First-principles data

crystal & system & functional & remark & result \\
\hline
bare θ-TaN(0001), ending in Ta & ordered monolayer of the thiol C6H6S (R-SH → RS* + ½ H2, R = phenyl), 4.48 molecules per nm², 2 per cell & optB88-vdW on rev-vdW-DF2 geometries & not checked against measurements; the uncoated surface has a lower, rebuilt form; a ring has leant over, and binds through its carbons & reaction energy per molecule relative to the uncoated surface and gas-phase molecules (negative = favorable) -3.20 eV \\
clean NiSi(010) (Pnma setting, b the shortest axis) & surface Ni atom (bonded to 4 Si, and to C and Co of the adsorbate; 0.1 Å above the adsorbate-free surface's top heavy atom) beside intact adsorbed CoCp(CO)2, coverage 0.89 per nm² & r2SCAN ΔSCF on r2SCAN+rVV10 geometries & its lab check passed, but had no case like this; the thin slab distorts; the surface is metastable, as it has a lower form; partly dissociated, with a bond stretched by over 18%; its calibration, in a metal, may not carry over & E$_B$(Ni 2p3/2) (E$_F$ = 0, calibrated to one experimental line) 853.05 eV \\
elementary step SiCH₃(ads) + H(ads) → CH₄(ads) + Si(ads) on W(110) & - & RPBE//rev-vdW-DF2 & only an estimate, as no saddle converged & transition-state energy relative to the separately adsorbed reactants 1.91 eV \\
a free-standing (-111) film of 6 cation layers cut from monoclinic (P21/c) Hf0.5Zr0.5O2 & Hf and Zr in alternate planes, with 2 H2O taken up on each face, doped with 2 La for Hf and 1 O vacancy per 44 Å² cell, dopants in the second cation layer at the face with the higher vacuum level before doping & r2SCAN+rVV10 & not checked against measurements; sensitive to the arrangement of H; the k-mesh can miss a band edge & E$_{vac}$ − E$_{VBM}$ at the face with the higher vacuum level before doping 6.48 eV; ionisation energy at the face with the lower vacuum level before doping 6.52 eV; electron affinity at the face with the higher pre-doping vacuum level 2.28 eV; E$_A$ at the face with the lower vacuum level prior to doping 2.32 eV; theoretical bandgap energy (counting any surface states) 4.20 eV \\